Calculated properties

With SCAN, we obtain for a neutral Sb-on-Al antisite (Sb_{Al}) in ordered In0.5Al0.5Sb [P-4m2, No. 115] (32-atom cell, chemical potentials of the pure elements) (remark: doubtful: it includes the strain energy of another functional's geometry) a formation enthalpy of 1.76 eV.
Calculations on the (10-10) CoFe surface [R-3m, No. 166] (3.6 Å thick film) with PBE yield a magnetic moment of 2.29 μB per atom.